DFT results

At the r2SCAN + T-matrix level, a Ge substitutional on C in 4H-SiC (P6$_3$mc) (4H phase, neutral defect on the C h site) (remark: not checked against measurements) shows a ν$_{res}$ for phonon scattering of 5.3 THz.